DFT results

Compound  Space group  Theory  ΔH_f [eV per atom]
CaPb3F8  Pm-3m, no. 221  r²SCAN  -2.96